DFT results

We ran PBE on monoclinic In₃Pb₂ (space group C2/m) and found that its mean distance from the Pb site to its 12 nearest neighbours is 3.465 Å.

We ran PBE on monoclinic Pb₂HfRuO₆ (space group C2/m) and found that its mean distance from the Pb site to its 12 nearest neighbours is 2.874 Å.